{"compound": "gaseous SbCl4", "system": "name: antimony tetrachloride", "method": "binary-encounter-Bethe (BEB) theory on Hartree-Fock orbitals with an ωB97M-V threshold", "remark": "not checked against measurements", "total electron-impact ionization cross section at 10 eV [Å²]": 0.0533, "total electron-impact ionization cross section at 12 eV [Å²]": 0.240, "total electron-impact ionization cross section at 15 eV [Å²]": 1.57, "total electron-impact ionization cross section at 20 eV [Å²]": 5.48, "total electron-impact ionization cross section at 30 eV [Å²]": 10.7, "total electron-impact ionization cross section at 50 eV [Å²]": 14.8}